First-principles data

Formula  Symmetry  Method  Remark  Result
rhombohedral barium titanium oxide  R3m  r2SCAN  -  hole mass (in the ab plane) 2.1 m_e; hole mass (along c) 2.0 m_e
Ca2IrO4  P-62m  r2SCAN  -  net moment 0.05 μB/atom
Cu6AuGe2  Immm  r2SCAN  -  interband ε2 (0.5 eV) 82; interband ε2 (0.75 eV) 67; interband ε2 (1 eV) 42; interband ε2 (1.25 eV) 35; interband ε2 (1.5 eV) 27; interband ε2 (2 eV) 19
Cr3NiPt12  P4/mmm  r2SCAN  -  sizes of spin moments (with spin-orbit coupling, Cr) 3.19 μB; sizes of spin moments (with spin-orbit coupling, Ni) 0.99 μB
Cs2LuP2S7  C2  r²SCAN+rVV10  -  distance to the next valence band 0.01 eV
Sc4BSe3  Cmmm  r2SCAN  -  permittivity at 633 nm (ε1) 3.4; permittivity at 633 nm (ε2) 8.8
Li2PoO3  Cmme  r²SCAN+rVV10  -  electrons per atom (filled shells, Po 6p) 1.9; band centre from the valence band top (filled shells, Po 6p) -3.83 eV; electrons per atom (filled shells, O 2p) 5.2; band centre from the valence band top (filled shells, O 2p) -1.89 eV
TlPd2S3  P-3m1  r2SCAN  -  nearest neighbours (Pd–S) 2.36 Å; nearest neighbours (Tl–Pd) 3.09 Å
TiIrAl3  Pm-3m  r2SCAN  -  net moment 0.00 μB/atom
Y5PdIn4  P4/mmm  r2SCAN  -  field gradient Vzz (Pd) 2.48 ×10²¹ V/m²; field gradient's asymmetry (Pd) 0.00; quadrupole coupling size (Pd) 39.6 MHz; highest NQR line (Pd) 11.9 MHz
Rh2IrTe6  C2/m  r2SCAN  metallic, and in good metals electrons carry most of the heat  bulk over shear modulus 1.83; longitudinal sound speed 4.17 km/s; transverse sound speed 2.34 km/s; mean sound speed 2.60 km/s; Debye temperature 268 K; minimum lattice thermal conductivity 0.59 W/(m K)
La2NiAl7  I4_1md  r2SCAN  -  energy of formation -0.53 eV/atom